Simulation summary

GaSb (gallium antimonide), (110) slab, 17.3 Å film; PET-OMat-S (machine-learned potential); γ_surf: 0.44 J/m2
TlBiCl4 (thallium bismuth chloride) (space group Cmmm), (010) slab, 20.2 Å film; LDA; IP: 6.64 eV
(10-11)-oriented C surface (space group R-3), 10.2 Å film, hydrogen-capped; r²SCAN; nucleus-to-nucleus film thickness excluding hydrogen atoms: 9.422 Å; closest contact distance among atoms other than hydrogen: 1.455 Å
ScTeCl, substitutional Si impurity at the Sc site in a sheet, under +1% of biaxial strain in its plane, 25% Si; PBEsol; thickness t measured between outermost atomic centres: 3.155 Å; mean dopant–neighbour distance over the 6 closest atoms: 2.906 Å; relative change in area per atom: 0.000 %
InGa2Al3N6 (indium gallium aluminum nitride) (space group Pm), substitutional As impurity at the N site (next to 1 Al, 1 Ga and 2 In), 1 in 12; r²SCAN; a: 5.661 Å; b-axis length: 3.241 Å; lattice constant c: 8.027 Å; mean dopant–neighbour distance over the 4 closest atoms: 2.292 Å; volumetric strain based on volume per atom: 6.606 %
Al2Si2O7 (space group C2/c); PBEsol; a: 6.928 Å; b-axis length: 7.682 Å; lattice constant c: 9.426 Å; ρ: 3.161 g/cc; average nearest-neighbor distance: 1.651 Å; lattice angle β of the conventional cell: 111.5 deg; vs experimental value: Al2Si2O7 (metakaolinite): density = 2.6 g/cm³ (298 K)
Mo3S4SeTe (space group Cm), substitutional P impurity at the S site (site 1 of 4), 1 in 20; PBE+D3(BJ); substitutional energy: 1.54 eV
Zn4Te3S (space group P-43m); PBEsol; ρ: 5.487 g/cc; average nearest-neighbor distance: 2.471 Å; a: 5.893 Å; mean interatomic distance between tellurium and its 4 nearest neighbouring atoms: 2.612 Å